Calculated properties

* Mg6LaSc (P4/mmm): rMS-RPBEl density of states within about 0.4 eV of the Fermi energy 0.532 states/eV per atom
* AuAg2Sn (P4/mmm), neutral gold on the silver site, 32-site supercell: HSE06 density of states within about 0.4 eV of the Fermi energy 0.258 states/eV per atom
* Sc2Si3 (Fdd2), zirconium substituting for scandium, 1 in every 12 substituted: rev-vdW-DF2 density of states within about 0.4 eV of the Fermi energy 0.379 states/eV per atom
* Sr2Pd4GeBi3 (P-4m2), neutral Sr vacancy, 30-atom cell: HSE12 density of states within about 0.4 eV of the Fermi energy 0.390 states/eV per atom
* SrMgPtGa2 (C2), calcium substituting for strontium, 1 in every 5 substituted: PBEsol density of states within about 0.4 eV of the Fermi energy 0.502 states/eV per atom
* NiIn2Te4 (I-4), iron substituting for nickel, 1 in every 5 substituted: PBEsol density of states within about 0.4 eV of the Fermi energy 0.653 states/eV per atom, spin polarization near the Fermi level -1.96 %, net spin magnetisation per cell 2.49 μB, maximum atom-resolved spin moment 3.000 μB
* Pt3TeS2Se3 (Cm), neutral sulfur on the selenium site (site 3 of 3), 27-site supercell: BEEF-vdW density of states within about 0.4 eV of the Fermi energy 0.222 states/eV per atom
* Hf3Ir5B2 (P4/mbm), palladium substituting for iridium (12-fold site), with 5% palladium: AM05 density of states within about 0.4 eV of the Fermi energy 0.353 states/eV per atom
* Y3Tl (R-3m), In substituting for Tl, under +0.75% of biaxial strain in the (111) plane, 1 in 9: LDA density of states within about 0.4 eV of the Fermi energy 1.215 states/eV per atom
* Ti5Al2C3 (R-3m): optB86b-vdW density of states within about 0.4 eV of the Fermi energy 0.362 states/eV per atom
* La3NiSn (P6_3/mmc): PBEsol density of states within about 0.4 eV of the Fermi energy 1.026 states/eV per atom
* FeBi2O6 (P4_2/mnm), arsenic substituting for bismuth, 1 in every 8 substituted: LDA density of states within about 0.4 eV of the Fermi energy 0.346 states/eV per atom, spin polarization near the Fermi level 2.93 %, net spin magnetisation per cell 15.58 μB, maximum atom-resolved spin moment 3.405 μB